DFT results

AK13 gives MgGeN2 (I-42d) a mean clamped-ion dielectric constant of 4.407, a long-wavelength refractive index n∞ averaged over polarisation directions of 2.099 and an extraordinary minus ordinary refractive index of 0.091.
GGA-PBEsol gives Al3AsSb2 (Imm2) (remark: doubtful) a mean clamped-ion dielectric constant of 11.44, an average lattice thermal conductivity at room temperature of 30.54 W/(m·K), a directionally averaged lattice thermal conductivity at room temperature without isotope scattering of 31.03 W/(m·K) and a long-wavelength refractive index n∞ averaged over polarisation directions of 3.383.
r²SCAN+D3(BJ)-ATM predicts that LuInSb2O8 (Cm) has a mean clamped-ion dielectric constant of 3.633 and a long-wavelength refractive index n∞ averaged over polarisation directions of 1.906.
GGA-PBEsol gives AgGaBr4 (C2) a mean clamped-ion dielectric constant of 3.634 and a long-wavelength refractive index n∞ averaged over polarisation directions of 1.906.
GGA-PBEsol predicts that InGa5Al2P8 (R3m) (remark: doubtful) has a mean clamped-ion dielectric constant of 10.15, an average lattice thermal conductivity at room temperature of 31.18 W/(m·K), a κL (⊥ c, 300 K) of 37.35 W/(m·K), a κph ∥ c at room temperature of 18.82 W/(m·K), a directionally averaged lattice thermal conductivity at room temperature without isotope scattering of 32.06 W/(m·K) and a long-wavelength refractive index n∞ averaged over polarisation directions of 3.185.
r²SCAN+D3(BJ)-ATM predicts that AgCd2AlTe4 (I-42m) (under 4.5 GPa) has a mean clamped-ion dielectric constant of 7.516 and a long-wavelength refractive index n∞ averaged over polarisation directions of 2.742.
DFT-LDA predicts that CaAl2B2O7 (R32) has a mean clamped-ion dielectric constant of 2.527, a long-wavelength refractive index n∞ averaged over polarisation directions of 1.590 and an extraordinary minus ordinary refractive index of -0.076.
GGA-PBEsol predicts that PdAg2F6 (P-31m) (remark: doubtful) has a mean clamped-ion dielectric constant of 9.572 and a long-wavelength refractive index n∞ averaged over polarisation directions of 3.094.
GGA-PBEsol predicts that Cs3RbAu2P2 (Pm) ((001)-plane biaxial strain: +3%, cell clamped out of plane) (remark: doubtful) has a mean clamped-ion dielectric constant of 7.128 and a long-wavelength refractive index n∞ averaged over polarisation directions of 2.670.
r²SCAN+D3(BJ) predicts that ordered GaI0.5Br0.5 (C2/m) (remark: doubtful) has a mean clamped-ion dielectric constant of 7.107 and a long-wavelength refractive index n∞ averaged over polarisation directions of 2.666.
GGA-PBEsol predicts that ZnGa2SnN4 (I-42m) (remark: doubtful) has a mean clamped-ion dielectric constant of 7.376, an average lattice thermal conductivity at room temperature of 71.82 W/(m·K), a κL (⊥ c, 300 K) of 73.50 W/(m·K), a κph ∥ c at room temperature of 68.46 W/(m·K), a directionally averaged lattice thermal conductivity at room temperature without isotope scattering of 84.48 W/(m·K) and a long-wavelength refractive index n∞ averaged over polarisation directions of 2.716.
GGA-PBEsol gives chalcopyrite ZnGeP2 (+3.38% shear, axes [100] and [001]) (remark: doubtful) a mean clamped-ion dielectric constant of 12.36 and a long-wavelength refractive index n∞ averaged over polarisation directions of 3.515. In the lab, unstrained ZnGeP2 (chalcopyrite, I-42d) shows an electronic permittivity of 10.07 and a refractive index of 3.1 (mid-infrared).
AM05 predicts that SrMg2As2O8 (R-3) has a mean clamped-ion dielectric constant of 3.168, a long-wavelength refractive index n∞ averaged over polarisation directions of 1.780 and an extraordinary minus ordinary refractive index of -0.016.
GGA-PBEsol predicts that BiAlO3 (P4mm) has a mean clamped-ion dielectric constant of 5.859, a long-wavelength refractive index n∞ averaged over polarisation directions of 2.421 and an extraordinary minus ordinary refractive index of -0.348.
GGA-PBEsol gives lithium niobate-type MgTiO3 a mean clamped-ion dielectric constant of 5.146, a long-wavelength refractive index n∞ averaged over polarisation directions of 2.268 and an extraordinary minus ordinary refractive index of -0.115. Experimentally, MgTiO3 (geikielite (hexagonal), R-3) has a refractive index of 2.19 (mean index).
HLE16 predicts that BeCdSSe (R3m) has a mean clamped-ion dielectric constant of 4.936 and a long-wavelength refractive index n∞ averaged over polarisation directions of 2.222.
GGA-PBEsol predicts that AuGaSe2 (P4_2/m) has a mean clamped-ion dielectric constant of 5.843, a long-wavelength refractive index n∞ averaged over polarisation directions of 2.417 and an extraordinary minus ordinary refractive index of 0.197.
GGA-PBEsol gives Ga2Al2BP5 (R3m) (+1.5% equibiaxial strain in (10-10)) (remark: doubtful) a mean clamped-ion dielectric constant of 9.870 and a long-wavelength refractive index n∞ averaged over polarisation directions of 3.142.
GGA-PBEsol gives InAl2PAs2 (I-4m2) (remark: doubtful) a mean clamped-ion dielectric constant of 10.49, an average lattice thermal conductivity at room temperature of 17.09 W/(m·K), a κL (⊥ c, 300 K) of 19.92 W/(m·K), a directionally averaged lattice thermal conductivity at room temperature without isotope scattering of 17.12 W/(m·K) and a long-wavelength refractive index n∞ averaged over polarisation directions of 3.238.
r²SCAN+D3(BJ)-ATM predicts that Na2LiInBr2Cl4 (P1) (ε_[100] = -1.6%, uniaxial) has a mean clamped-ion dielectric constant of 2.737 and a long-wavelength refractive index n∞ averaged over polarisation directions of 1.654.
AK13 predicts that CdSiO3 (R-3) has a mean clamped-ion dielectric constant of 3.572, a long-wavelength refractive index n∞ averaged over polarisation directions of 1.890 and an extraordinary minus ordinary refractive index of 0.102. In the lab, CdSiO3 (orthorhombic) shows a refractive index of 1.739 (at 589 nm, single value listed).
r2SCAN meta-GGA predicts that Sc2SbAsSe6 (Pm) (remark: doubtful) has a mean clamped-ion dielectric constant of 11.71 and a long-wavelength refractive index n∞ averaged over polarisation directions of 3.422.
GGA-PBEsol predicts that AgBC4PN3 (R3m) has a mean clamped-ion dielectric constant of 2.918, a long-wavelength refractive index n∞ averaged over polarisation directions of 1.708 and an extraordinary minus ordinary refractive index of 0.238.
SOGGA predicts that CsRbLi4Cl6 (C2/m) has a mean clamped-ion dielectric constant of 2.740 and a long-wavelength refractive index n∞ averaged over polarisation directions of 1.655.